DFT results

With r²SCAN on r²SCAN+rVV10 geometries, we obtain for a C atom (bonded to 3 H and N; one of 8 alike) of intact adsorbed Hf(NMe2)4 on aminated monoclinic HfO2(001), with 3.8 bridging NH2 and 3.8 bridging OH per nm² (coverage 0.95 per nm²) (remark: the surface is metastable, as it has a lower form; at best metastable, as a reacted form is lower) a Bader atomic charge q(C) in the electronic ground state of 0.35 e, a Bader charge of C with the core hole (hole charge included) of -0.77 e, a ΔN_Bader of the adsorbate (core-hole state minus ground state, overestimates charge transfer) of 0.13 and a spread of initial-state C 1s binding-energy shifts over like sites (maximum minus minimum) of 0.57 eV.
With RPBE//rev-vdW-DF2, we obtain for the reaction Al(CH3CH(CH2)CH3)Cl2* → Al(CH3CH(CH2)CH3)Cl* + Cl* on Al/Cu-terminated η2-CuAl(001) (axes b < c < a) (remark: this method puts whole depositions too far uphill) a reaction energy with each species adsorbed separately of 0.14 eV.
With r2SCAN meta-GGA, we obtain for an O atom (bonded to 4 In at 2.09 to 2.30 Å) in amorphous In-Ga-Zn oxide (In:Ga:Zn = 3:2:1) (defect-free, quenched sample 8) (remark: such values missed their lab check; a learned potential made the glass) a ¹⁷O quadrupole coupling constant (C_Q) of 2.83 MHz and an asymmetry η_Q of the quadrupole coupling tensor of 0.51.
With optB88-vdW//rev-vdW-DF2, we obtain for the reaction Si2H6* → 2 SiH3* on Ni/Si-terminated NiSi(111) precovered with 8.6 CO per nm² (1.16 nm² cell) (remark: the same calculation in rev-vdW-DF2 missed its lab check on clean surfaces' barriers; the surface itself rearranges; the saddle has no imaginary mode on a rigid slab; the layer rearranges into a higher form than its reference, and a lower one may exist; DFT didn't follow the whole path) an E_a from the adsorbed reactant of 2.16 eV.
Calculations on gaseous BMe2(CH2Ph) (name: (benzyl)dimethylborane) with r²SCAN-D4//ωB97X-D3(BJ) yield an IP_ad of 7.98 eV.
Calculations on S on O's site next to S on O's site in beta-Ga2O3 (C2/m) (charge +2, on the O site with 3 Ga at 1.84 to 1.94 Å, atom: S with 1 S at 2.06 Å and 3 Ga at 2.27 to 2.60 Å, part of the defect) with HSE06 ΔSCF on r²SCAN geometries (remark: such values missed their lab check, which had only other elements) yield a S 2p BE shift referenced to the sulfur-on-oxygen defect with charge 0 of 2.56 eV.
Calculations on the reaction Ta-N + H2 → Ta-H + H-N of one molecule with one Ta-N bond in amorphous Ta3N5 (at one 2.18 Å bond picked as typical, with the attacked Ta bonded to 6 N, and the leaving N to 3 Ta at angles of 92° and 95° to the bond) with r²SCAN+rVV10 (remark: a learned potential made the glass) yield a ZPVE contribution to the reactant-complex energy (w.r.t. the infinitely separated molecule and glass) of 0.20 eV.
Calculations on the vacancy–Mg complex (Va_B–Mg_B) in BN (F-43m) (charge -1, spin 1/2, about C1 symmetry, nucleus: Mg with 4 N at 1.86 to 1.97 Å, part of the defect, 2.81 Å from the atom with the most spin) with PBEsol on HSE06 geometries (remark: the ground state is unsure; the isotropic part lacks core polarization) yield an isotropic part of the ²⁵Mg hyperfine tensor of -0.03 MHz and a b(²⁵Mg) = (A∥ − a)/2 of -0.10 MHz.